Computed values

| Formula | Space group | Functional | Remark | E_AFM − EFM at the same geometry [meV per magnetic atom] | Change in ferromagnetic stabilization energy per 1% increase in volume [meV per magnetic atom] | Local moment size ratio mFM/m_AFM | Relative volume difference between parallel and antiparallel spin alignments (parallel minus antiparallel) [%] |
|---|---|---|---|---|---|---|---|
| AlFe2Nd | Pmma, orthorhombic | DFT (r2SCAN) | 4f moments left out | 1.6 | -0.03 | 1.00 | -0.02 |